[DFT (r2SCAN)] Rh4MgLa2As3 [#115]: interband ε2 (3 eV) = 13, interband ε2 (5 eV) = 7.8
[DFT (r2SCAN)] RuCoMo2 [#139]: net magnetic moment = 0.0 μB/atom
[DFT (r2SCAN)] Sr2Rh4SnGe3 [P-4m2]: interband ε2 (3 eV) = 8.8, interband ε2 (5 eV) = 5.8
[r2SCAN+rVV10] Cd3(C4O4)2(OH)2 [#12]: bulk over shear modulus = 2.76, longitudinal sound speed = 4.63 km/s, transverse sound speed = 2.29 km/s, mean sound speed = 2.57 km/s, Debye temperature = 338 K, minimum lattice thermal conductivity = 1.0 W/(m K)
[r2SCAN+rVV10 shifted to the HSE06 gap] β-ZrNI: refractive index at long wavelengths = 2.61, electronic permittivity = 6.84, refractive index at 589 nm = 2.79, birefringence at long wavelengths = 0.020, birefringence at 589 nm = 0.013, onset of direct absorption at 1 per μm = 2.88 eV
[DFT (r2SCAN)] YAg2CsBr6 [#146]: r2SCAN gap without the coupling = 2.46 eV
[r2SCAN+U+rVV10] MnCaBr4 [#12]: mean electron effective mass = 1.90 m_e
[DFT (r2SCAN)] NiPdAu2 [P4/mmm]: unscreened plasma energy of free electrons = 3.96 eV, least unscreened plasma energy over polarisations = 3.28 eV, plasmonic quality −ε1/ε2 at 633 nm = 0.61, sunlight absorbed by an opaque piece = 32 %, daylight through a 10 nm film = 27 %, width of hyperbolic range = 0.00 eV
[r2SCAN+rVV10] Tl2SnI4 [Cmmm]: field gradient Vzz (Tl) = -4.59 ×10²¹ V/m², field gradient's asymmetry (Tl) = 0.42, field gradient Vzz (Sn) = 0.70 ×10²¹ V/m², field gradient's asymmetry (Sn) = 0.08
[DFT (r2SCAN)] RbBa2TeO6 [P21/c]: states at the Fermi level per eV per atom of its element (Ba 5d) = 0.031, states at the Fermi level per eV per atom of its element (Te 5s) = 0.00, states at the Fermi level per eV per atom of its element (Te 5p) = 0.001, states at the Fermi level per eV per atom of its element (O 2p) = 0.45
[r2SCAN+rVV10] Pb2C2O4Br2 [#12]: hole mass (along b) = 0.65 m_e, hole mass (at 3° from a) = 1.1 m_e, hole mass (at 3° from the normal to the ab plane) = 4.3 m_e
[DFT (r2SCAN)] La2NiPd3As4 [P-4m2]: mean interband ε2 from 800 to 2500 nm = 33